Calculated properties

Ga vacancy near the interface of amorphous Al2O3 on amorphous InGa3Zn2O8, 2.2 Å into the amorphous InGa3Zn2O8 from interface 1 by HISS (remark: one site in one model; includes a wider rearrangement of the stack; the same calculation in HSE06 missed its lab check) -> transition level above valence band of amorphous InGa3Zn2O8 (+1/0) 1.54 eV, transition level above valence band of amorphous InGa3Zn2O8 (0/-1) 2.00 eV